DFT results

Q: What does r2SCAN+rVV10 give for tetragonal AgZnTe₂ (space group I4̄2d)?
A: The elastic stiffness constant C11 is 54.2 GPa, the elastic stiffness constant C12 is 52.5 GPa, the elastic stiffness constant C13 is 46.9 GPa, the elastic stiffness constant C33 is 53.4 GPa, the elastic stiffness constant C44 is 7.2 GPa and the elastic stiffness constant C66 is 14.8 GPa.

Task: estimate the DFT-r2SCAN result for monoclinic Sc₃ZrRu (space group C2/m).
Answer: elastic stiffness constant C46 -7.7 GPa

Q: What does r2SCAN+U give for NaFeMo2O8 (space group C2/c)?
A: The elastic stiffness constant C11 is 120 GPa, the elastic stiffness constant C12 is 36.5 GPa, the elastic stiffness constant C13 is 27.1 GPa, the elastic stiffness constant C22 is 59.3 GPa, the elastic stiffness constant C23 is 22.7 GPa and the elastic stiffness constant C33 is 47.6 GPa.

Q: What does DFT-r2SCAN give for triclinic Ca₅Cu₂Ir₂O₁₂ (space group P1)?
A: The elastic stiffness constant C24 is 6.9 GPa, the elastic stiffness constant C25 is 8.2 GPa, the elastic stiffness constant C26 is -6.9 GPa, the elastic stiffness constant C34 is 6.0 GPa, the elastic stiffness constant C35 is -0.1 GPa and the elastic stiffness constant C36 is -1.3 GPa.

Q: What does DFT-r2SCAN give for tetragonal V₂CrRh₉ (space group P4/mmm)?
A: The elastic stiffness constant C11 is 412 GPa, the elastic stiffness constant C12 is 182 GPa, the elastic stiffness constant C13 is 184 GPa, the elastic stiffness constant C33 is 415 GPa, the elastic stiffness constant C44 is 198 GPa and the elastic stiffness constant C66 is 203 GPa.

Task: estimate the DFT-r2SCAN result for MgCu5Al2 (space group P4/mmm).
Answer: elastic stiffness constant C11 236 GPa, elastic stiffness constant C12 25.1 GPa, elastic stiffness constant C13 109 GPa, elastic stiffness constant C33 148 GPa, elastic stiffness constant C44 105 GPa and elastic stiffness constant C66 20.9 GPa

Task: estimate the DFT-r2SCAN result for LiAlSi2O6 (space group C2/c).
Answer: elastic stiffness constant C11 229 GPa, elastic stiffness constant C12 96.9 GPa, elastic stiffness constant C13 106 GPa, elastic stiffness constant C22 230 GPa, elastic stiffness constant C23 91.3 GPa and elastic stiffness constant C33 287 GPa

Task: estimate the DFT-r2SCAN result for Ca2PdSi (space group P21/m).
Answer: elastic stiffness constant C44 14.3 GPa, elastic stiffness constant C55 21.8 GPa, elastic stiffness constant C66 15.6 GPa, elastic stiffness constant C15 2.8 GPa, elastic stiffness constant C25 -12.9 GPa and elastic stiffness constant C35 -5.7 GPa